{"compound": "amorphous ternary oxide containing gallium and zinc in a mole ratio of 1 to 1", "system": "O atom (bonded to 1 Ga and 2 Zn; 2.93 Å from the defect) at an O vacancy holding one H (charge +1; as H on metal; the missing O was bonded to 2 Ga and 1 Zn; nearest metals Zn at 1.9 Å, Ga at 2.0 Å, Ga at 3.1 Å, Zn at 3.3 Å and Zn at 3.5 Å)", "method": "HSE06 on r2SCAN geometries", "remark": "such values missed their lab check; a learned potential made the glass", "oxygen-17 quadrupolar coupling C_Q [MHz]": 5.73}
{"compound": "monoclinic HfO2 (P21/c) alloyed with Mg and W at 3.12% and 3.12% of the metal sites, respectively", "system": "cell and ions relaxed to zero stress, single Hf30MgWO64 SQS cell", "method": "r2SCAN+rVV10", "mean q_B(Mg) [e]": 1.77, "mean q_B(Hf) [e]": 2.72, "mean q_B(W) [e]": 3.14, "mean q_B(O) [e]": -1.35}
{"compound": "amorphous 1:4:1 indium-gallium-zinc oxide", "system": "O atom (bonded to 1 In and 2 Ga at 1.84 to 2.15 Å), melt-quench model no. 4, without defects", "method": "r2SCAN", "remark": "such values missed their lab check; a learned potential made the glass", "oxygen-17 quadrupolar coupling C_Q [MHz]": 5.75, "asymmetry parameter of the nuclear quadrupole interaction": 0.49}
{"compound": "α-quartz SiO2", "space_group": "P3221", "system": "Sn substitutional on Si neighboring a H interstitial defect, lowest-energy configuration for each charge state", "method": "DD-r2SCAN", "remark": "not checked against measurements", "(0/−) thermodynamic transition level above the valence band edge [eV]": 6.24}
{"compound": "MgO", "space_group": "Fm-3m", "system": "Pt substitutional on Mg, charge +2, atom: O with 1 Pt at 2.05 Å and 5 Mg at 2.14 to 2.23 Å, 2.0 Å from the defect", "method": "r2SCAN", "O Bader charge q (ground state) [e]": -1.38, "change in O Bader charge relative to the perfect crystal [e]": 0.29}
{"compound": "acid dissociation [Hf(HPO4)(H2PO4)(OH)(H2O)3] ⇌ [Hf(HPO4)2(OH)(H2O)2]⁻ + H2O + H⁺ in aqueous solution", "system": "ligand, in any protonation state: phosphate", "method": "r2SCAN-D4/SMD//B3LYP-D4 with 12 explicit outer waters", "remark": "the same calculation in ωB97M-V/SMD missed its lab check; the method's mean absolute error on like measurements is 2.6 log units", "−log₁₀ K_a (T = 25 °C)": -0.2}
{"compound": "wurtzite-structure GaN containing 8.33 at.% magnesium and 4.17 at.% tantalum relative to total cations", "system": "unstressed, one Ga42Mg4Ta2N48 SQS, uniform polarity inversion across the flat-layer hexagonal state", "method": "r2SCAN", "remark": "the same calculation in r2SCAN+rVV10 missed its lab check; real films switch at far lower fields", "intrinsic E_c from the steepest slope of the path (forward) [MV/cm]": 34.1, "ideal coercive field from the steepest point of the switching energy profile, backward [MV/cm]": 34.9}
{"compound": "wurtzite GaN", "space_group": "P63mc", "system": "Cd substitutional on Ga neighboring a Cd substitutional on Ga, spin-polarized, total moment 2 μB at charge state 0 and 1 μB at charge state -1", "method": "DD-r2SCAN", "remark": "such values missed their lab check", "1D effective phonon energy ħΩ, charge 0, 0/-1 CCD [meV]": 29, "Franck–Condon shift d_FC in charge state -1, from the geometry of charge state 0 [eV]": 0.41, "dimensionless Huang–Rhys coupling constant S for the defect relaxing in charge state -1 from its charge 0 geometry": 8.9, "1D effective phonon energy ħΩ, charge -1, 0/-1 CCD [meV]": 36, "0 K emission peak width (FWHM) for capture of a CBM electron by the 0 charge state [eV]": 0.36}